Calculated properties

Formula & Space group & System & Functional & N(E) within ~0.4 eV of E_F [states/eV per atom] & Mean in-plane stress σ_∥ (positive = tensile) [GPa] \\
\hline
Sn5S7 & P-3m1 & +0.8% biaxial strain in the (0001) plane & rev-vdW-DF2 & 0.420 & 0.607 \\